DFT results

Formula & Symmetry & Functional & CIELAB lightness L* & CIELAB red-green coordinate a* & b* (CIELAB color) & C* \\
\hline
GaRu$_{4}$Mn$_{3}$ & Pmmm, no. 47 & r2SCAN meta-GGA & 80 & 1 & -2 & 3 \\
Ru$_{3}$WSc$_{2}$ & Cmmm, no. 65 & r2SCAN meta-GGA & 80 & 0.00 & 1 & 1 \\